hybrid DFT (HSE06) gives S substituting for Se (site 2 of 4) in a sheet of WMo2Se4Te2 (1 in 12) a computed widest gap near the Fermi level of 1.753 eV and a computed gap between filled and empty levels of 1.753 eV.
DFT (r2SCAN) gives a neutral Al-on-Cu antisite in TiCuAl4 (I4/mmm) (24-atom cell) a mean outward shift of the defect site's first shell of neighbours of 0.046 Å and a largest shift of a host atom of 0.072 Å.